| compound | symmetry | theory | calculated band gap [eV] |
|---|---|---|---|
| Ba2InGaO5 | Imma | HSE06 | 2.91 |
| Ba16MoTe7O40 | P-1 | G0W0 with spin-orbit coupling | 4.75 |